DFT results

When Sr2AuAl in R3m (on the lattice of Sr2RhAl) is calculated with MS-PBEl, the DOS near EF (about ±0.2 eV) is 0.966 states/eV per atom and the average vF is 3.754 10⁵ m/s. We ran DFT-PBEsol on Sc3Ga2Al3P8 in Cmm2 (+0.8% biaxial strain in the (001) plane) and found that its theoretical band-gap energy is 0.81 eV. When Co4Al3Si in P4/mmm is calculated with DFT-PBEsol, the magnetization M is 0.14 μ_B/atom. We ran BEEF-vdW on Ti5CrMn6 in Immm (+3% uniaxial strain along [010]) and found that its theoretical band-gap energy is 0.00 eV.